Compound	System	Method	Remark	C_Q (e²qQ/h) of ¹⁷O [MHz]
low-density a-InGaZnO4 model with ρ = 5.24 g·cm⁻³	O atom (bonded to 1 In, 1 Ga and 1 Zn; 3.34 Å from the defect) at interstitial H (charge -1; as a hydroxyl; nearest metals Zn at 2.5 Å, In at 2.7 Å, Zn at 2.7 Å, Ga at 3.0 Å and Zn at 3.2 Å)	HSE06 on r2SCAN geometries	such values missed their lab check; a learned potential made the glass; metals trap two of the electrons, and in HSE06 such forms are almost never as stable as charge +1; includes a lasting rearrangement of the glass	-5.93